Simulation summary

formula; case; method; remark; result
am-InGaZnO4; "In atom (bonded to 5 O; to 6 O without the defect; 3.78 Å from the defect) at interstitial H (charge -1; as a hydroxyl; nearest metals Zn at 2.4 Å, Ga at 2.5 Å, Ga at 2.5 Å, In at 2.7 Å and Zn at 3.2 Å)"; r²SCAN; "not checked against measurements; a learned potential made the glass; metals trap two of the electrons, and in HSE06 such forms are almost never as stable as charge +1; includes a lasting rearrangement of the glass; without the cell's charged background, about 0.2 eV higher per unit of positive charge; with the core hole its sign may differ"; "initial-state ΔBE(In 1s) vs. the In mean in the defect-free film 0.04 eV; initial-state In 1s core-level shift (CLS) from the same atom's binding energy in the pristine structure 0.10 eV"
dried a-SiO2 with strained, exposed Si atoms and 1.4 free OH groups per nm²; "Si atom (in C3H7Cl2Si; bonded to C and 2 Cl, and to O of the surface) of reacted Si(nPr)Cl3 (split into C3H7Cl2Si (on O) and Cl (on Si)), coverage 0.69 per nm²"; r²SCAN ΔSCF on r²SCAN+rVV10 geometries; "not checked against measurements; one small patch, and a learned potential made the glass; the surface is metastable, as it has a lower form; other products may be lower"; "core-level Si 2p3/2 binding-energy shift (relative to Si bonded to C and 3 Cl in gaseous Si(nPr)Cl3) -0.56 eV; initial-state part of the Si 2p3/2 shift (relative to Si bonded to C and 3 Cl in gaseous Si(nPr)Cl3) -0.02 eV; final-state (screening) part of the Si 2p3/2 shift (relative to Si bonded to C and 3 Cl in gaseous Si(nPr)Cl3) -0.54 eV"